Relaxed structures from a DFT study of Ni on In's site at the P core of the 90° Shockley partial in InP (F-43m)

They can include metastable forms and reference structures, such as a clean host or a free molecule. Learned potentials proposed many of the starting structures, and made any amorphous part.

The defect in the dipole's cell (In287NiP288, charge -2, net moment 1 μB), relaxed in r2SCAN:
576
Lattice="20.4103 -20.5032 0.021 22.9027 20.5032 -0.0398 0 0 16.707" pbc="T T T"
P 11.416 -10.683 0.02
P 21.143 -7.264 0.001
P 28.318 -7.253 -0.001
In 8.952 -6.372 0.015
In 23.554 -6.396 -0.002
In 30.719 -6.394 0.017
P 8.851 -3.815 0.014
P 23.711 -3.836 -0.006
P 30.821 -3.838 0.003
In 3.958 -2.981 0.005
In 18.938 -2.989 -0.004
P 19.374 -0.455 -0.009
In 1.095 0.423 0.001
In 8.182 0.404 0.033
P 36.866 2.92 -0.015
P 22.077 2.988 -0.01
In 31.921 3.719 0.037
In 17.379 3.9 -0.005
In 24.499 3.86 -0.013
P 31.884 6.329 0.031
P 17.441 6.444 0.004
P 24.603 6.418 -0.006
In 34.298 7.226 -0.019
In 19.834 7.283 -0.005
In 27.03 7.258 -0.002
P 12.646 9.793 -0.016
P 19.839 9.833 0.001
P 27.055 9.823 -0.007
In 15.038 10.64 0.031
In 22.236 10.694 -0.011
In 29.477 10.676 0.006
P 29.44 13.242 -0.016
P 22.179 13.25 -0.018
In 17.378 14.047 -0.01
In 24.583 14.103 -0.023
P 3.525 -0.442 0.066
P 14.998 13.181 0.085
In 33.213 -2.933 0.23
In 14.55 0.591 0.196
P 33.95 -0.449 0.614
In 12.058 0.593 1.46
P 35.957 -0.608 1.704
P 12.756 -3.723 1.927
In 12.674 -6.304 2.028
P 30.068 -0.49 2.009
In 25.415 0.442 1.987
In 40.81 0.437 2.018
P 11.425 3.037 2.011
In 6.752 3.897 2.03
In 13.787 3.942 2.046
In 9.064 7.287 2.027
P 20.827 16.644 2.05
In 23.212 17.512 2.045
P 22.82 20.057 2.04
P 17.612 -17.512 2.082
In 20.019 -16.656 2.091
P 19.906 -14.099 2.09
P 27.082 -14.059 2.065
In 15.018 -13.28 2.095
In 22.311 -13.245 2.089
P 15.035 -10.693 2.092
P 22.285 -10.686 2.086
P 29.45 -10.675 2.075
In 31.86 -9.883 2.084
In 10.216 -9.775 2.112
In 17.46 -9.831 2.094
In 24.685 -9.819 2.087
P 17.521 -7.261 2.098
P 24.727 -7.265 2.085
P 31.846 -7.348 2.088
P 10.232 -7.183 2.101
In 19.948 -6.406 2.091
In 27.129 -6.413 2.081
P 27.242 -3.859 2.072
P 5.22 -3.818 2.105
P 20.109 -3.845 2.096
In 36.492 -3.097 2.081
In 22.538 -2.967 2.077
In 29.643 -3.022 2.077
In 7.644 -2.917 2.14
In 15.285 -2.931 2.058
P 15.912 -0.444 2.117
P 22.964 -0.428 2.059
In 4.777 0.428 2.13
In 18.288 0.423 2.108
P 4.389 2.977 2.069
P 18.51 2.981 2.083
P 25.716 2.992 2.064
In 35.523 3.694 2.063
In 28.181 3.814 2.065
In 20.905 3.851 2.083
P 35.504 6.306 2.064
P 21.007 6.409 2.085
P 28.247 6.387 2.082
P 13.84 6.475 2.08
In 30.691 7.216 2.12
In 16.245 7.267 2.093
In 23.41 7.277 2.084
P 16.242 9.811 2.114
P 23.437 9.837 2.081
P 30.708 9.809 2.094
In 18.632 10.669 2.09
In 25.849 10.694 2.08
P 18.577 13.218 2.086
P 25.81 13.257 2.07
In 20.961 14.091 2.072
In 28.227 14.123 2.075
In 34.215 -6.48 2.203
P 33.031 2.869 2.234
P 7.233 -0.378 2.252
P 34.136 -3.946 2.363
In 32.452 0.341 2.536
P 12.321 -0.42 3.854
In 37.041 0.412 3.932
In 28.862 0.429 4.037
In 11.647 -2.887 4.087
P 26.466 -0.436 4.133
P 39.547 -0.435 4.052
In 1.117 0.429 4.144
P 14.924 2.972 4.119
P 36.838 2.963 4.141
P 7.873 3.105 4.141
In 39.27 3.824 4.125
In 10.265 3.94 4.11
P 10.255 6.482 4.118
P 24.432 16.648 4.138
In 19.62 17.532 4.123
P 21.221 -17.521 4.178
In 23.62 -16.663 4.182
P 16.271 -14.113 4.178
P 23.503 -14.108 4.178
In 18.688 -13.255 4.177
In 25.898 -13.25 4.171
P 11.421 -10.687 4.194
P 18.676 -10.692 4.177
P 25.855 -10.698 4.173
In 28.252 -9.866 4.168
In 13.833 -9.776 4.171
In 21.089 -9.834 4.175
P 21.145 -7.274 4.174
P 28.252 -7.327 4.173
P 13.863 -7.187 4.151
In 30.665 -6.576 4.183
In 16.314 -6.369 4.182
In 23.551 -6.401 4.17
In 9.032 -6.242 4.193
P 30.644 -4.059 4.162
P 37.685 -3.894 4.183
P 16.439 -3.804 4.19
P 23.699 -3.845 4.166
P 9.066 -3.633 4.198
In 3.932 -2.992 4.182
In 18.909 -2.967 4.178
In 26.11 -2.981 4.158
P 3.528 -0.449 4.172
P 19.373 -0.436 4.235
In 14.719 0.398 4.193
In 21.808 0.434 4.177
P 22.093 2.987 4.166
P 29.364 2.951 4.185
In 17.313 3.831 4.163
In 24.516 3.852 4.156
P 31.882 6.337 4.241
P 17.408 6.39 4.179
P 24.62 6.417 4.165
In 34.31 7.222 4.157
In 12.652 7.295 4.167
In 19.804 7.25 4.172
In 27.044 7.274 4.166
P 12.639 9.833 4.171
P 19.826 9.806 4.174
P 27.082 9.847 4.164
In 15.044 10.637 4.203
In 22.221 10.678 4.169
In 29.507 10.724 4.172
P 15.011 13.175 4.245
P 22.169 13.235 4.159
P 29.51 13.31 4.158
In 17.382 14.059 4.178
In 24.571 14.093 4.155
In 31.872 3.745 4.316
In 8.355 0.586 4.382
In 32.934 -3.101 4.472
P 32.26 -0.624 5.099
In 10.842 0.587 5.65
P 30.191 -0.626 5.957
P 36.129 -0.495 6.122
In 40.801 0.429 6.139
In 29.597 -3.117 6.24
P 11.43 3.037 6.174
In 20.896 3.838 6.25
In 13.821 3.859 6.222
P 13.833 6.416 6.237
In 9.064 7.278 6.22
P 25.8 13.241 6.242
In 20.963 14.097 6.243
In 28.217 14.1 6.24
P 20.824 16.654 6.216
In 23.211 17.522 6.223
P 22.839 20.072 6.192
P 17.592 -17.519 6.26
In 20.007 -16.668 6.265
P 19.898 -14.107 6.269
P 27.079 -14.067 6.274
In 22.305 -13.254 6.268
In 15.065 -13.235 6.268
P 15.052 -10.663 6.256
P 22.277 -10.694 6.267
P 29.449 -10.679 6.26
In 31.853 -9.868 6.287
In 10.22 -9.776 6.282
In 17.477 -9.821 6.264
In 24.676 -9.828 6.259
P 17.533 -7.259 6.256
P 24.711 -7.275 6.263
P 31.844 -7.332 6.297
P 10.233 -7.184 6.279
In 19.958 -6.406 6.262
In 27.115 -6.444 6.264
In 12.673 -6.305 6.264
P 27.199 -3.893 6.262
P 5.198 -3.848 6.262
P 20.116 -3.85 6.256
P 12.745 -3.718 6.269
In 22.543 -2.976 6.258
In 36.499 -3.04 6.264
In 7.61 -2.924 6.264
In 15.254 -2.915 6.301
P 6.985 -0.435 6.315
P 22.969 -0.439 6.265
In 4.612 0.421 6.297
In 18.131 0.429 6.309
In 25.383 0.456 6.252
P 4.377 2.981 6.257
P 18.487 2.976 6.255
P 25.699 3.003 6.257
In 28.146 3.847 6.25
In 35.633 3.826 6.276
In 6.751 3.886 6.257
P 21.002 6.4 6.258
P 28.238 6.412 6.265
P 35.552 6.394 6.254
In 16.227 7.254 6.267
In 23.408 7.264 6.252
In 30.675 7.253 6.306
P 16.234 9.804 6.29
P 23.433 9.826 6.254
P 30.703 9.833 6.27
In 18.629 10.654 6.261
In 25.847 10.679 6.252
P 18.584 13.203 6.256
In 34.236 -6.514 6.362
P 15.667 -0.378 6.417
P 33.216 2.927 6.435
P 34.182 -3.978 6.479
In 33.838 0.44 6.818
P 10.572 -0.438 8.028
In 29.17 0.425 8.216
In 37.347 0.399 8.17
In 25.89 -13.202 8.347
P 25.872 -10.653 8.35
In 28.278 -9.815 8.346
P 13.897 -7.235 8.328
P 37.686 -3.929 8.342
P 16.491 -3.845 8.346
In 26.12 -2.956 8.348
In 11.27 -2.907 8.26
P 19.376 -0.454 8.347
P 39.74 -0.455 8.279
P 26.665 -0.431 8.269
In 21.785 0.438 8.335
P 7.931 2.981 8.322
P 22.078 2.988 8.344
P 29.402 2.973 8.319
P 15.002 3.106 8.334
In 39.28 3.842 8.328
In 10.291 3.894 8.274
In 17.378 3.902 8.347
In 24.5 3.86 8.344
P 10.253 6.441 8.301
P 24.603 6.418 8.348
In 12.654 7.254 8.325
In 19.833 7.284 8.347
P 12.645 9.794 8.339
P 27.055 9.824 8.348
In 22.235 10.694 8.342
P 29.441 13.24 8.339
P 22.177 13.251 8.334
In 17.386 14.031 8.344
In 24.582 14.104 8.33
P 24.448 16.661 8.312
In 19.629 17.493 8.318
P 21.209 -17.523 8.359
In 23.605 -16.662 8.362
P 16.275 -14.097 8.363
P 23.506 -14.101 8.357
In 18.692 -13.245 8.361
P 11.418 -10.677 8.377
P 18.674 -10.681 8.358
In 13.842 -9.809 8.354
In 21.089 -9.826 8.356
P 21.142 -7.264 8.356
P 28.307 -7.263 8.354
In 8.952 -6.373 8.37
In 16.337 -6.4 8.351
In 23.553 -6.397 8.355
In 30.708 -6.42 8.377
P 30.785 -3.86 8.366
P 8.851 -3.816 8.367
P 23.707 -3.837 8.351
In 3.957 -2.98 8.358
In 18.94 -2.988 8.352
P 3.521 -0.442 8.42
In 1.089 0.423 8.358
In 8.181 0.404 8.387
P 36.871 2.933 8.351
P 17.44 6.446 8.354
P 31.885 6.351 8.395
In 34.31 7.235 8.354
In 27.029 7.26 8.357
P 19.838 9.834 8.353
In 15.039 10.637 8.383
In 29.478 10.673 8.365
P 14.999 13.181 8.439
In 14.549 0.591 8.549
In 31.887 3.764 8.487
In 33.191 -3.074 8.646
P 33.922 -0.608 9.26
In 12.057 0.593 9.813
P 35.996 -0.628 10.094
P 12.756 -3.724 10.281
P 19.905 -14.1 10.448
P 27.081 -14.059 10.419
In 22.311 -13.245 10.445
P 15.035 -10.696 10.449
P 22.285 -10.686 10.442
P 29.449 -10.676 10.43
In 31.859 -9.886 10.443
In 17.46 -9.832 10.449
In 24.685 -9.819 10.442
P 31.846 -7.351 10.449
P 24.728 -7.265 10.441
In 19.948 -6.407 10.447
In 27.13 -6.413 10.441
In 12.673 -6.305 10.385
P 27.246 -3.859 10.433
In 36.506 -3.139 10.449
In 22.538 -2.967 10.437
In 15.284 -2.932 10.412
P 30.102 -0.494 10.381
P 22.967 -0.428 10.417
In 25.42 0.442 10.358
In 40.811 0.438 10.411
P 4.388 2.976 10.423
P 11.425 3.036 10.364
P 18.509 2.982 10.435
P 25.719 2.992 10.419
In 28.184 3.813 10.44
In 6.751 3.896 10.384
In 13.787 3.941 10.399
In 20.903 3.853 10.437
P 35.505 6.301 10.43
P 21.005 6.411 10.438
P 28.247 6.386 10.437
P 13.839 6.475 10.434
In 9.064 7.286 10.383
In 16.245 7.266 10.445
In 23.409 7.278 10.438
P 23.435 9.838 10.434
In 18.632 10.667 10.444
In 25.848 10.695 10.435
P 18.578 13.216 10.445
P 25.809 13.258 10.423
In 20.962 14.088 10.427
In 28.226 14.123 10.429
P 20.83 16.642 10.41
In 23.214 17.511 10.401
P 22.821 20.056 10.403
P 17.609 -17.513 10.451
In 20.017 -16.657 10.451
In 15.019 -13.281 10.456
In 10.216 -9.778 10.474
P 17.521 -7.262 10.453
P 10.232 -7.185 10.457
P 5.219 -3.818 10.458
P 20.109 -3.845 10.452
In 29.647 -3.022 10.463
In 7.643 -2.917 10.493
P 15.912 -0.444 10.47
In 4.776 0.428 10.483
In 18.287 0.423 10.461
In 35.53 3.69 10.453
In 30.691 7.211 10.502
P 16.242 9.809 10.465
P 30.708 9.804 10.453
In 34.225 -6.513 10.578
P 7.232 -0.378 10.605
P 33.034 2.88 10.625
P 34.157 -3.985 10.776
In 32.418 0.391 11.118
P 12.321 -0.421 12.207
In 11.646 -2.887 12.441
P 39.522 -0.444 12.425
In 28.893 0.422 12.426
In 36.983 0.364 12.434
P 21.224 -17.521 12.534
In 23.622 -16.661 12.536
P 16.262 -14.125 12.538
P 23.506 -14.105 12.532
In 18.678 -13.262 12.535
In 25.9 -13.245 12.525
P 18.673 -10.697 12.532
P 25.86 -10.692 12.528
In 28.258 -9.854 12.523
In 13.828 -9.784 12.529
In 21.086 -9.836 12.531
P 21.145 -7.276 12.529
P 28.267 -7.313 12.528
P 13.861 -7.193 12.506
In 30.68 -6.545 12.544
In 16.311 -6.373 12.537
In 23.552 -6.401 12.527
In 9.03 -6.242 12.547
P 30.696 -4.026 12.527
P 16.436 -3.807 12.544
P 23.703 -3.845 12.523
In 3.932 -2.992 12.536
In 18.906 -2.968 12.532
In 26.115 -2.98 12.521
P 3.531 -0.449 12.526
P 26.488 -0.438 12.493
In 1.122 0.429 12.504
In 14.719 0.398 12.547
In 21.806 0.434 12.532
P 29.378 2.949 12.541
P 36.823 2.93 12.523
P 14.924 2.971 12.473
P 22.091 2.987 12.519
P 7.873 3.104 12.494
In 17.313 3.831 12.516
In 39.246 3.809 12.494
In 10.264 3.938 12.464
In 24.514 3.852 12.51
P 17.407 6.39 12.533
P 24.619 6.417 12.518
P 10.255 6.48 12.472
In 34.301 7.204 12.534
In 12.652 7.292 12.521
In 19.804 7.251 12.526
In 27.044 7.273 12.523
P 12.639 9.829 12.527
P 19.825 9.806 12.529
P 27.081 9.846 12.517
In 22.221 10.677 12.523
In 29.506 10.725 12.528
P 22.169 13.234 12.514
P 29.508 13.31 12.51
In 17.384 14.059 12.54
In 24.571 14.092 12.509
P 24.432 16.647 12.493
In 19.622 17.531 12.487
P 11.419 -10.7 12.551
P 37.691 -3.898 12.559
P 9.066 -3.633 12.551
P 19.371 -0.436 12.589
P 31.882 6.303 12.606
In 15.048 10.622 12.562
P 15.021 13.154 12.615
In 8.356 0.585 12.735
In 31.917 3.694 12.797
In 32.966 -2.994 12.87
P 32.475 -0.504 13.628
In 10.842 0.586 14.003
P 30.293 -0.589 14.318
P 35.861 -0.497 14.518
In 40.797 0.419 14.5
P 11.431 3.035 14.528
P 22.84 20.071 14.546
P 17.593 -17.526 14.616
In 20.004 -16.668 14.619
P 19.899 -14.107 14.623
P 27.08 -14.066 14.627
In 15.025 -13.274 14.623
In 22.305 -13.252 14.621
P 15.039 -10.69 14.61
P 22.281 -10.691 14.621
P 29.449 -10.679 14.613
In 31.852 -9.867 14.64
In 10.218 -9.778 14.634
In 17.463 -9.835 14.617
In 24.681 -9.822 14.612
P 17.528 -7.269 14.61
P 24.723 -7.267 14.616
P 10.232 -7.186 14.631
In 19.953 -6.411 14.615
In 27.128 -6.426 14.618
In 12.672 -6.306 14.617
P 20.113 -3.854 14.608
P 27.233 -3.875 14.614
P 5.199 -3.848 14.615
P 12.744 -3.72 14.622
In 29.634 -3.069 14.594
In 22.54 -2.978 14.612
In 36.491 -2.973 14.619
In 7.61 -2.924 14.617
P 22.969 -0.44 14.616
In 25.386 0.453 14.605
P 4.379 2.981 14.611
P 18.486 2.976 14.609
P 25.696 3.001 14.608
In 35.508 3.702 14.645
In 20.895 3.838 14.603
In 28.147 3.839 14.601
In 6.752 3.887 14.61
In 13.821 3.857 14.576
P 35.522 6.315 14.611
P 13.834 6.414 14.591
P 21.001 6.4 14.611
P 28.239 6.408 14.617
In 16.229 7.249 14.623
In 9.064 7.28 14.573
In 23.407 7.264 14.605
P 23.433 9.825 14.608
P 30.702 9.831 14.622
In 18.63 10.654 14.617
In 25.846 10.679 14.605
P 18.585 13.202 14.617
P 25.8 13.24 14.595
In 20.963 14.096 14.6
In 28.216 14.1 14.593
P 20.826 16.651 14.577
In 23.211 17.521 14.579
P 31.845 -7.333 14.651
In 34.233 -6.506 14.717
In 15.252 -2.916 14.654
P 6.987 -0.435 14.668
In 4.616 0.422 14.65
In 18.128 0.429 14.662
In 30.68 7.249 14.659
P 16.237 9.797 14.65
P 34.198 -3.987 14.833
P 15.665 -0.378 14.77
P 33.179 2.606 14.815
Ni 33.853 0.392 15.14
P 10.573 -0.438 16.381
In 29.194 0.43 16.522
In 37.273 0.373 16.453
In 11.271 -2.907 16.613
P 39.699 -0.455 16.616
P 26.674 -0.428 16.617
In 10.292 3.894 16.628
P 21.213 -17.523 16.709
In 23.608 -16.66 16.714
P 16.271 -14.102 16.713
P 23.509 -14.098 16.71
In 18.686 -13.247 16.712
In 25.892 -13.198 16.699
P 18.673 -10.682 16.71
P 25.877 -10.648 16.702
In 13.838 -9.814 16.703
In 21.087 -9.826 16.708
In 28.282 -9.805 16.698
P 13.895 -7.239 16.68
In 16.335 -6.403 16.702
P 37.675 -3.919 16.692
P 16.49 -3.847 16.698
In 26.124 -2.949 16.69
In 21.782 0.437 16.684
P 7.931 2.981 16.676
P 29.402 2.976 16.668
P 15.003 3.105 16.688
In 39.259 3.835 16.671
P 10.253 6.441 16.654
In 12.655 7.254 16.678
P 24.45 16.66 16.666
In 19.616 17.501 16.668
